Calculated properties

Within HSE06, monoclinic SrCe3Ti4O12 [Pm] is found to have a calculated direct gap Eg^dir of 0.55 eV.
Within HSE06, trigonal Gd2PoS2 [P-3m1] is found to have a calculated direct gap Eg^dir of 2.51 eV and a calculated SOC-corrected band gap of 1.62 eV.
monoclinic Ca3Si8P14 [P2_1/c] was studied in HSE06, where its calculated direct gap Eg^dir equals 1.94 eV and its calculated SOC-corrected band gap equals 1.52 eV.
Within HSE06, triclinic C18H16FN [P-1] is found to have a calculated direct gap Eg^dir of 4.08 eV and a calculated SOC-corrected band gap of 4.08 eV.
Within r²SCAN+rVV10, tetragonal RbTl2HgBr5 [I4/mcm] is found to have a calculated direct gap Eg^dir of 2.09 eV and a calculated SOC-corrected band gap of 1.95 eV.
monoclinic KAgCo2Cl6 [C2/c] was studied in HSE06, where its calculated direct gap Eg^dir equals 3.71 eV.
monoclinic KAsSeS [Cc] was studied in r²SCAN+rVV10, where its calculated direct gap Eg^dir equals 1.75 eV.
Within GW (G0W0@r²SCAN), tetragonal BeCdSn2P4 [I-4] is found to have a calculated direct gap Eg^dir of 1.65 eV, a Z(VBM) of 0.77, a Z_CBM of 0.78, a calculated SOC-corrected band gap of 1.62 eV and a calculated lowest direct bandgap including spin-orbit interaction of 1.62 eV.